DFT results

The (10$\bar{1}$0) surface plane of SrNi$_{3}$Zn$_{2}$ (space group P6/mmm) was studied in PET-MAD, where its E$_{TS}$ for NH$_{3}$ dissociation (relaxed and evaluated with an ML potential) equals -0.82 eV, its MLIP molecular adsorption energy of NH$_{3}$ (MLIP-relaxed structures) equals -1.27 eV and its NH$_{3}$ dissociation final-state energy E$_{FS}$ (adjacent fragments, ML potential energies and geometries) equals -1.78 eV. The (010) surface plane of ThCoGe (space group Pnma) was studied in PET-MAD, where its E$_{TS}$ for NH$_{3}$ dissociation (relaxed and evaluated with an ML potential) equals -0.18 eV, its MLIP molecular adsorption energy of NH$_{3}$ (MLIP-relaxed structures) equals -1.10 eV and its NH$_{3}$ dissociation final-state energy E$_{FS}$ (adjacent fragments, ML potential energies and geometries) equals -1.27 eV. The (010) surface plane of LaCoGe (space group Pnma) was studied in PET-MAD, where its E$_{TS}$ for NH$_{3}$ dissociation (relaxed and evaluated with an ML potential) equals -0.30 eV, its MLIP molecular adsorption energy of NH$_{3}$ (MLIP-relaxed structures) equals -1.00 eV and its NH$_{3}$ dissociation final-state energy E$_{FS}$ (adjacent fragments, ML potential energies and geometries) equals -1.29 eV. Within PET-MAD, the (11$\bar{2}$1) surface plane of LuAgGe (space group P$\bar{6}$2m) is found to have an E$_{TS}$ for NH$_{3}$ dissociation (relaxed and evaluated with an ML potential) of -0.34 eV, a MLIP molecular adsorption energy of NH$_{3}$ (MLIP-relaxed structures) of -1.31 eV and a NH$_{3}$ dissociation final-state energy E$_{FS}$ (adjacent fragments, ML potential energies and geometries) of -2.62 eV. Within PET-MAD, the (10$\bar{1}$0) surface plane of Na$_{2}$CuAg$_{3}$ (space group P6$_{3}$/mmc) is found to have an E$_{TS}$ for NH$_{3}$ dissociation (relaxed and evaluated with an ML potential) of 0.87 eV, a MLIP molecular adsorption energy of NH$_{3}$ (MLIP-relaxed structures) of -0.57 eV and a NH$_{3}$ dissociation final-state energy E$_{FS}$ (adjacent fragments, ML potential energies and geometries) of -0.12 eV. The (110) surface of MgCu (space group Pm-3m) was studied in PET-MAD, where its E$_{TS}$ for NH$_{3}$ dissociation (relaxed and evaluated with an ML potential) equals 0.55 eV, its MLIP molecular adsorption energy of NH$_{3}$ (MLIP-relaxed structures) equals -0.74 eV and its NH$_{3}$ dissociation final-state energy E$_{FS}$ (adjacent fragments, ML potential energies and geometries) equals -1.19 eV.